Calculated properties

We ran r2SCAN on aragonite-type europous carbonate (at 300 K) and found that its heat-capacity-weighted anharmonic linewidth (% of frequency) is 2.8.

When bartelkeite (PbFeGe<sub>3</sub>O<sub>7</sub>(OH)<sub>2</sub>·H<sub>2</sub>O) (at 300 K) is calculated with r2SCAN+U, the heat-capacity-weighted anharmonic linewidth (% of frequency) is 2.8.

When Sr2Si2O5(OH)2·H2O [Fdd2] (at 300 K) is calculated with r2SCAN, the heat-capacity-weighted anharmonic linewidth (% of frequency) is 2.9.

We ran r2SCAN on rubidium barium orthophosphate [#62] (at 300 K) and found that its heat-capacity-weighted anharmonic linewidth (% of frequency) is 2.7.

We ran r2SCAN on Rb<sub>6</sub>Si<sub>2</sub>O<sub>7</sub> [#14] (at 300 K) and found that its heat-capacity-weighted anharmonic linewidth (% of frequency) is 4.9.

We ran r2SCAN on Sm(OH)<sub>2</sub>Cl [#62] (at 300 K) and found that its heat-capacity-weighted anharmonic linewidth (% of frequency) is 1.8.